First-principles data

According to transition-state theory on r²SCAN+rVV10, the reaction O-H* + Ru(EtCp)2 → O-Ru(EtCp)* + EtCpH (Ru(EtCp)2 = bis(ethylcyclopentadienyl)ruthenium) at a full inhibitor layer of tris(dimethylamino)(methyl)silane (bound by SiMe(NMe2)3 + H* → SiC5H15N2* + C2H7N; 1.4 per nm²), less one molecule per cell, on amorphous SiO2 with 4.1 OH per nm² (1.45 nm² cell, gas at 10 Pa) (remark: not checked against measurements; one patch of a glass that a learned potential made; the slab has a lower form; with estimated vibrations) has a log10 k_des (k_des in s⁻¹) for the gaseous product at 250 °C of -2.7 and a log10 of the gross forward rate per site in s⁻¹ at 250 °C, not corrected for the reverse reaction of -10.2.